With HSE06 hybrid DFT, we obtain for Ta5Nb3N8 (space group Amm2) an average DOS within approximately ±0.4 eV of the Fermi level of 0.122 states/eV per atom.

Calculations on trigonal Cd2HgMgTe4 (space group #156) with HSE06 hybrid DFT yield a mass per unit volume of 5.701 g/cm³, an avg. NN distance r_NN of 2.826 Å, a cell parameter a of 4.624 Å, a c-axis length of 15.10 Å and an average Te-site bond length (4 nearest neighbors) of 2.832 Å.